Simulation summary

| Compound | Symmetry | Theory | Density of states within about 0.2 eV of the Fermi energy [states/eV per atom] |
|---|---|---|---|
| orthorhombic WHfSi₂ | Pmc2₁ | LDA | 0.608 |